compound & symmetry & system & theory & remark & isotropic ⁶⁹Ga hyperfine coupling a [MHz] & axial ⁶⁹Ga hyperfine coupling b (A∥ = a + 2b) [MHz] \\
\hline
wurtzite GaN & P6$_{3}$mc & Cd–Sn defect pair (Cd$_\text{Ga}$–Sn$_\text{Ga}$), charge +1, spin 1/2, about Cs symmetry, nucleus: Ga with 4 N at 1.93 to 1.95 Å, 1.95 Å from the atom with the most spin & r²SCAN on HSE06 geometries & the isotropic part lacks core polarization; in a test radical the isotropic part was over 25% off the all-electron value & -74.7 & 1.78 \\